single W adatom on the Cu(111) surface alloy with 25 at.% Sb in the outermost layer by transition-state theory on PBEsol with r2SCAN+rVV10's prefactor (remark: not checked against measurements; the adatom is metastable, as it's lower once it enters or rearranges the surface; functionals disagree on its spin; the added element's arrangement is assumed) → jump rate per path along the easiest diffusion direction at 25 °C 1400 s⁻¹, jump rate per path along the easiest diffusion direction at 100 °C 110000 s⁻¹, jump rate per path along the easiest diffusion direction at 250 °C 1.6e+07 s⁻¹, jump rate per path along the easiest diffusion direction at 400 °C 2.6e+08 s⁻¹